Computed values

crystal, symmetry, method, result
F2O6P2Te, P-3, HSE06+D3, computed minimum direct band gap 5.135 eV
Ag2CuRbSeTe, Cm, DFT-LDA, reciprocal of the direction-averaged inverse hole effective mass 0.410 m0; G_H 11.22 GPa; E_Hill 28.34 GPa; highest phonon frequency at q = 0 for the cell used in the calculation 310.3 cm⁻¹; ΔE_mix vs. P3m1 RbCu3TeSe and P3m1 RbAg3TeSe -5.068 meV atom⁻¹; Hill-averaged Poisson ratio 0.264